alpha-Y2Si2O7 in P-1, -1% uniaxial strain along [001] by DFT (PBEsol) (remark: without LO-TO splitting) → top optical phonon 1019 cm-1
USi3 in Pm-3m, +0.5% biaxial strain in the (001) plane by r2SCAN meta-GGA (remark: without LO-TO splitting) → top optical phonon 309 cm-1
trigonal CoNiP4V2 in P-3m1, trigonal by SevenNet-l3i5 (machine-learned potential) (remark: without LO-TO splitting) → top optical phonon 352 cm-1
orthorhombic Co2PdTa in Pmmn, orthorhombic by PET-OMat-S (machine-learned potential) (remark: without LO-TO splitting) → top optical phonon 240 cm-1
trigonal GeMgO6Te in P312, trigonal by SevenNet-l3i5 (machine-learned potential) (remark: without LO-TO splitting) → top optical phonon 669 cm-1
CsRbPdGe2 in P-6m2 by r2SCAN meta-GGA (remark: without LO-TO splitting) → top optical phonon 386 cm-1
tetragonal CuScTe2 in I-42d, tetragonal by SevenNet-0 (machine-learned potential) (remark: without LO-TO splitting) → top optical phonon 225 cm-1
orthorhombic AlGaN2Sn6 in Amm2, orthorhombic by SevenNet-0 (machine-learned potential) (remark: doubtful: it relaxed to a cell whose proportions differ from the given one's by over 8%; without LO-TO splitting) → top optical phonon 241 cm-1